TeSe$_{5}$ (C2), C2 order with 33% unlike pairs / PET-OMAD-S+D3(BJ) (machine-learned potential) / formation energy per atom 0.01 eV atom⁻¹
AuIn3 (P4/mmm) / r2SCAN / formation energy per atom -0.08 eV atom⁻¹
Pt2SSe3 (P2/m) / SevenNet-l3i5 (machine-learned potential) (remark: doubtful: it includes the strain energy of another functional's geometry) / formation energy per atom -0.36 eV atom⁻¹
AuFeV$_{2}$O$_{7}$ (C2) / PBE / formation energy per atom -1.70 eV atom⁻¹
Sn$_{5}$S$_{3}$Se$_{7}$ (Cm) / r2SCAN+D3(BJ) (remark: doubtful: it includes the strain energy of another functional's geometry) / formation energy per atom -0.49 eV atom⁻¹
Bi3SbSeTe5 (Cm) / LDA (remark: doubtful: it includes the strain energy of another functional's geometry) / formation energy per atom -0.15 eV atom⁻¹
Co$_{8}$Sb$_{3}$As (P4mm) / PBEsol / formation energy per atom 0.01 eV atom⁻¹
Y$_{3}$In$_{2}$Ga$_{3}$ (P-6m2) / PBE / formation energy per atom -0.31 eV atom⁻¹
MoPtS$_{4}$ (P-6m2) / r2SCAN (remark: doubtful: it includes the strain energy of another functional's geometry) / formation energy per atom -0.34 eV atom⁻¹
YAl$_{4}$BN$_{6}$ (P3m1) / LDA / formation energy per atom -1.42 eV atom⁻¹
Pb$_{2}$Si$_{3}$Ge$_{5}$ (I-4m2) / PBEsol / formation energy per atom 0.19 eV atom⁻¹
Ba2YNbO6 (P4/mmm) / MACE-MPA-0+D3(BJ) (machine-learned potential) / formation energy per atom -3.21 eV atom⁻¹
Cu2NiAl (Fm-3m) / r2SCAN / formation energy per atom -0.22 eV atom⁻¹
Al7P4As3 (R3m), R3m order with 14% unlike pairs / PET-OMAD-S (machine-learned potential) / formation energy per atom -0.50 eV atom⁻¹
PtPd$_{2}$NiSi$_{4}$ (Pm) / r2SCAN / formation energy per atom -0.53 eV atom⁻¹
stannite Cu$_{2}$HgSnS$_{4}$ / MACE-MPA-0 (machine-learned potential) / formation energy per atom -0.30 eV atom⁻¹
ScBa$_{2}$NbO$_{6}$ (P4/mmm) / PBE / formation energy per atom -3.10 eV atom⁻¹
In$_{4}$NP$_{2}$As (R3m) / r2SCAN (remark: doubtful: it includes the strain energy of another functional's geometry) / formation energy per atom -0.16 eV atom⁻¹
Ru$_{2}$AsS (Pmm2) / SevenNet-0 (machine-learned potential) (remark: doubtful: it relaxed to a cell whose proportions differ from the given one's by over 8%) / formation energy per atom -0.14 eV atom⁻¹
CaNi$_{2}$Ga$_{2}$Al (Cmcm) / PBE / formation energy per atom -0.51 eV atom⁻¹
ScIn$_{3}$O$_{6}$ (Cm) / MACE-MPA-0 (machine-learned potential) / formation energy per atom -2.15 eV atom⁻¹
CoNi$_{3}$V$_{8}$ (Pm-3m) / PBE / formation energy per atom 0.43 eV atom⁻¹
Cd$_{3}$MgS$_{2}$Se$_{2}$ (Cmm2) / r2SCAN+D3(BJ) / formation energy per atom -0.98 eV atom⁻¹
orthorhombic ErPrCo2Si4 (Immm) / PBE / formation energy per atom -0.62 eV atom⁻¹